Computed values

second intermediate formed when OH⁻ cleaves the Si-Si bond of Si(SiH$_{3}$)(OH)$_{2}$-SiH$_{3}$ (cluster model of silicon) in water, 6 further explicit waters, etchant at 1 mol/L, associative path; at this point: with the bond broken and a new group on the center by ωB97M-V/SMD//B3LYP-D4 -> q$_{IAO}$(central Si) 1.51 e, IAO partial charge of the leaving silicon atom -0.27 e
third transition state in the aqueous cleavage of the Si-Si bond of SiH2(OH)-SiH3 (a cluster model of silicon) by water (helped by NH3), 3 further explicit waters, etchant at 1 mol/L, associative path; at this point: H transfer by ωB97M-V/SMD//B3LYP-D4 -> q$_{IAO}$(central Si) 1.34 e, IAO partial charge of the leaving silicon atom -0.05 e
second intermediate in the aqueous cleavage of the Si-Si bond of SiH-Si at a corner of a ten-atom cage cut from silicon and capped with H, as on a (111) face (a cluster model of silicon) by water (helped by H3PO4), 3 further explicit waters, etchant at 1 mol/L, associative path; at this point: with the bond broken and a new group on the center by ωB97M-V/SMD//B3LYP-D4 -> q$_{IAO}$(central Si) 0.68 e, IAO partial charge of the leaving silicon atom -0.25 e, WBI of the newly formed Si–O bond 0.72
second intermediate in the aqueous cleavage of the Si-Si bond of SiH3-SiH3 (a cluster model of silicon) by NH2O⁻, 3 further explicit waters, etchant at 1 mol/L, associative path; at this point: with the bond broken and a new group on the center by ωB97M-V/SMD//B3LYP-D4 -> q$_{IAO}$(central Si) 0.98 e, IAO partial charge of the leaving silicon atom -0.32 e
third transition state in the aqueous cleavage of the Si-Si bond of Si(SiH3)2(OH)-SiH3 (a cluster model of silicon) by NH3, 3 further explicit waters, etchant at 1 mol/L, associative path; at this point: H transfer by ωB97M-V/SMD//B3LYP-D4 -> q$_{IAO}$(central Si) 0.96 e, IAO partial charge of the leaving silicon atom -0.03 e
TS3 structure on the aqueous-phase pathway for Si–Ge scission of SiF$_{3}$-Ge(SiH$_{3}$)$_{3}$ (a molecular model of SiGe) by the OH⁻ anion, 3 further explicit waters, etchant at 1 mol/L, associative path; at this point: Si-O forms by ωB97M-V/SMD//B3LYP-D4 -> q$_{IAO}$(central Si) 2.09 e, IAO partial charge of the leaving germanium atom -0.61 e, Wiberg bond order of the Si–O bond being formed 0.08
transition state no. 3 in the aqueous OH⁻ reaction that cleaves the homonuclear Si-Si bond of Si(OH)$_{3}$-Si(SiH$_{3}$)$_{3}$, a silicon cluster model, 3 further explicit waters, etchant at 1 mol/L, associative path; at this point: H transfer by ωB97M-V/SMD//B3LYP-D4 -> q$_{IAO}$(central Si) 1.90 e, IAO partial charge of the leaving silicon atom -0.32 e
third transition state for neutral hydrolysis of the Si-Ge bond of Si(GeH$_{3}$)(OH)$_{2}$-GeH$_{3}$, a cluster model of SiGe, in pure water, 2 further explicit waters, in pure water, associative path; at this point: H transfer by ωB97M-V/SMD//B3LYP-D4 -> q$_{IAO}$(central Si) 1.54 e, IAO partial charge of the leaving germanium atom -0.09 e
second intermediate formed when HF$_{2}$⁻ cleaves the Si-Si bond of SiH$_{2}$(SiH$_{3}$)-SiH$_{3}$ (cluster model of silicon) in water, 6 further explicit waters, etchant at 1 mol/L, associative path; at this point: with the bond broken and a new group on the center by ωB97M-V/SMD//B3LYP-D4 -> q$_{IAO}$(central Si) 0.88 e, IAO partial charge of the leaving silicon atom -0.28 e, WBI of the newly formed Si–F bond 0.56
the second intermediate in the aqueous cleavage of the Si-Si bond of Si(SiH3)2(OH)-SiH3 (a cluster model of silicon) by OH⁻, 4 further explicit waters, etchant at 1 mol/L, associative path; at this point: with the bond broken and a new group on the center by ωB97M-V/SMD//B3LYP-D4 -> q$_{IAO}$(central Si) 1.04 e, IAO partial charge of the leaving silicon atom -0.23 e